Computed values

compound & space group & system & theory & result \\
\hline
Al3Ca3Ge2Zn & No. 189 & - & PBEsol & density of states N(E) averaged over approximately EF ± 0.2 eV 0.347 states/eV per atom; Voigt–Reuss–Hill shear modulus 43.25 GPa; isotropic Young's modulus in the Voigt–Reuss–Hill (VRH) scheme 105.0 GPa; c11 108.3 GPa; c12 41.08 GPa; c13 33.69 GPa \\
CN3Zr4 & No. 166 & at 9 gigapascals & r2SCAN & a 3.231 angstrom; c 31.63 angstrom; ρ_calc 7.295 g cm⁻³; average nearest-neighbour interatomic distance 2.275 angstrom; distance from carbon to the closest atom in its first coordination shell 2.281 angstrom; first-shell C bond distance (max.) 2.281 angstrom \\
Hg2SSe & No. 65 & - & r2SCAN & mean interatomic distance between selenium and its 4 nearest neighbouring atoms 2.680 angstrom \\
SSeSr2 & No. 123 & - & HSE06 & calculated band gap 3.3 eV \\